Simulation summary

Compound  Space group  Theory  Remark  ΔE_f [eV/atom]
TlCuTe  #129  LDA  doubtful: it relaxed to a cell whose proportions differ from the given one's by over 8%  -0.07
Cu2ZrSe3  #12  PBEsol  -  -0.76
Mg3IrAu2  P4/mmm  MACE-MPA-0 (machine-learned potential)  -  -0.51
TlLaF4  #123  PET-MAD-S 1.6 (machine-learned potential)  -  -3.63
LaCuAlSi2  #107  PBEsol  -  -0.50
KLiF2  #166  r2SCAN  -  -2.81
Zr2CSn  R-3m  optB86b-vdW  -  -0.84
BaCu2SnS2Se2  C2  PBEsol  -  -0.75
Ga5Sb3Se3  #25  PET-OMAD-S (machine-learned potential)  -  -0.29
Hg2AlBiO6  R3  OFR2  doubtful: it includes the strain energy of another functional's geometry  -1.18
Pd3Al  #127  PBEsol  -  -0.65
CdBiS2Br  #12  r2SCAN  -  -0.77
HfV2C2  #166  r2SCAN  -  -0.69
Cd4TeSe3  #221  AM05  -  -0.39
Ga3Al3P2Bi4  #156  HSE06  doubtful: it includes the strain energy of another functional's geometry  -0.10
MgZn3S3Te  P3m1  r2SCAN+rVV10  -  -1.01
Ba3Mg2Cu2P4  #164  PBEsol  -  -0.85
SrLiSi  #194  r2SCAN  -  -0.26
YPd2Sn  Fm-3m  PBEsol  -  -0.90
VPdAl2  #123  PBEsol  -  -0.48
diphosphorus triselenide  #11  PBEsol  -  -0.02
Hf2ZrN  Cmmm  rMS-RPBEl  -  -0.90
HfSi4C3Ge2  #8  PET-OMAD-S (machine-learned potential)  -  0.11
InAl2Sn  #225  r2SCAN  -  0.29
Sr2MgAu  #160  HSE06  -  -0.38
MgBe3O4  P63mc  PBEsol  -  -2.72
CsLiSe  P4/nmm  r2SCAN  -  -1.39
Rh2ZnAl  P4/mmm  vdW-DF2  -  -0.85
Pb5S2Se3  #139  PET-OMAD-S (machine-learned potential)  -  -0.53
La2InN  #194  PBEsol  -  -0.86
NaLaAuP  #216  PET-OMat-S (machine-learned potential)  -  -0.79
Sr2Mn2OS2F2  #139  HSE06  -  -2.56